Calculated properties

crystal	symmetry	method	result	lab value
BeCu4Er	R3m, No. 160	DFT-r2SCAN	density 8.98 g/cm³; energy above competing phases 20 meV/atom; states at Fermi level 0.39 per eV per atom	-
beta-copper diarsenate	-	DFT-r2SCAN	density 4.76 g/cm³; energy above competing phases 13 meV/atom; cohesive energy 4.14 eV/atom	Cu2As2O7 (monoclinic): density 4.67 g/cm³
VNb2O6	P42/mnm, No. 136	DFT-r2SCAN	density 5.37 g/cm³; energy above competing phases -14 meV/atom; cohesive energy 6.67 eV/atom	-
Ti3Hf2C4	C2/m, No. 12	DFT-r2SCAN	density 8.26 g/cm³; energy above competing phases 54 meV/atom; cohesive energy 7.31 eV/atom; states at Fermi level 0.25 per eV per atom	-
GaCoZr	Imma, No. 74	DFT-r2SCAN	density 7.87 g/cm³; energy above competing phases 89 meV/atom; cohesive energy 4.86 eV/atom; states at Fermi level 0.71 per eV per atom	-
WFeNdNaO6	P21, No. 4	r²SCAN+U	density 6.89 g/cm³; energy above competing phases -14 meV/atom	-
LaMg6Zn2	P4/mmm	DFT-r2SCAN	density 3.38 g/cm³; energy above competing phases 4 meV/atom; cohesive energy 2.07 eV/atom; states at Fermi level 0.45 per eV per atom	-
MnCu2Te2	F-43m, No. 216	r²SCAN+rVV10	density 6.78 g/cm³; energy above competing phases 33 meV/atom; cohesive energy 3.58 eV/atom	-
Bi3Se2S2	C2/m	DFT-PBEsol	density 6.87 g/cm³; energy above competing phases 93 meV/atom; states at Fermi level 0.41 per eV per atom	-
Ga5Rh3Ca2	Ibam, No. 72	DFT-r2SCAN	density 6.82 g/cm³; energy above competing phases 3 meV/atom; cohesive energy 4.18 eV/atom; states at Fermi level 0.53 per eV per atom	-
Ag17Pt9As	R3m, No. 160	DFT-PBEsol	density 14.09 g/cm³; energy above competing phases 37 meV/atom; states at Fermi level 0.44 per eV per atom	-
Ga3O3N	Ima2, No. 46	DFT-r2SCAN	density 6.27 g/cm³; energy above competing phases 68 meV/atom; cohesive energy 4.73 eV/atom	-
ZnCu2GeTe3S	Cm, No. 8	r²SCAN+rVV10	density 5.78 g/cm³; energy above competing phases 61 meV/atom; cohesive energy 3.34 eV/atom; states at Fermi level 0.01 per eV per atom	-
CsAg2BiS3	P21/c	r²SCAN+rVV10	density 5.92 g/cm³; energy above competing phases -1 meV/atom; cohesive energy 3.29 eV/atom	-
Sb4As2Se3	C2/m, No. 12	r²SCAN+rVV10	density 5.83 g/cm³; energy above competing phases 76 meV/atom; cohesive energy 2.91 eV/atom	-
O3-sodium chromium oxide	-	r²SCAN+U	density 4.37 g/cm³; energy above competing phases -162 meV/atom	-
GaZr2Y	P4/mmm, No. 123	r²SCAN+rVV10	density 6.48 g/cm³; energy above competing phases 177 meV/atom; cohesive energy 5.07 eV/atom; states at Fermi level 0.85 per eV per atom	-
Ta2Ge	I4/mmm, No. 139	DFT-r2SCAN	density 14.16 g/cm³; energy above competing phases 206 meV/atom; cohesive energy 6.78 eV/atom; states at Fermi level 0.39 per eV per atom	-
Rb2Pt(CN)4	Imma	r²SCAN+rVV10	density 3.49 g/cm³; energy above competing phases 26 meV/atom; cohesive energy 5.51 eV/atom	-
BaCaFeF7	P21/c	r²SCAN+U	density 4.26 g/cm³; energy above competing phases 27 meV/atom	-
Be8Si8Sb15N	C2, No. 5	DFT-HSE06	density 4.83 g/cm³; energy above competing phases 142 meV/atom	-
SnZnRb2Se4	I-4, No. 82	DFT-r2SCAN	density 4.32 g/cm³; energy above competing phases 19 meV/atom; cohesive energy 3.04 eV/atom	-
IrPrI	P-3m1, No. 164	r²SCAN+rVV10	density 8.17 g/cm³; energy above competing phases -24 meV/atom; states at Fermi level 0.30 per eV per atom	-
Pd4Lu5Si6	C2/m, No. 12	DFT-r2SCAN	density 9.06 g/cm³; energy above competing phases 58 meV/atom; cohesive energy 5.33 eV/atom; states at Fermi level 0.37 per eV per atom	-
AcPt3	Pm-3m	DFT-r2SCAN	density 16.97 g/cm³; energy above competing phases 249 meV/atom; cohesive energy 5.89 eV/atom; states at Fermi level 0.57 per eV per atom	-
Na2TeO4	Pbcn	DFT-r2SCAN	density 4.37 g/cm³; energy above competing phases -23 meV/atom; cohesive energy 3.82 eV/atom	density 4.28 g/cm³ (orthorhombic, measured density)
ZrTaN3	Ibca	DFT-r2SCAN	density 8.48 g/cm³; cohesive energy 7.14 eV/atom	-
SnCdLi2S4	Pmn21, No. 31	r²SCAN+rVV10	density 3.45 g/cm³; energy above competing phases -11 meV/atom; cohesive energy 3.54 eV/atom	-
SrAg2Sn2	I4/mmm	r²SCAN+rVV10	density 7.13 g/cm³; energy above competing phases -9 meV/atom; cohesive energy 3.44 eV/atom; states at Fermi level 0.31 per eV per atom	-
BaCdCl4	I41/a	r²SCAN+rVV10	density 3.70 g/cm³; energy above competing phases 34 meV/atom; cohesive energy 3.66 eV/atom	-
AlZn2Ag	R-3m, No. 166	r²SCAN+rVV10	density 7.21 g/cm³; energy above competing phases 42 meV/atom; cohesive energy 2.57 eV/atom; states at Fermi level 0.26 per eV per atom	-
Hf15CaO31	P1, No. 1	DFT-r2SCAN	density 9.54 g/cm³; energy above competing phases 48 meV/atom; cohesive energy 7.69 eV/atom	-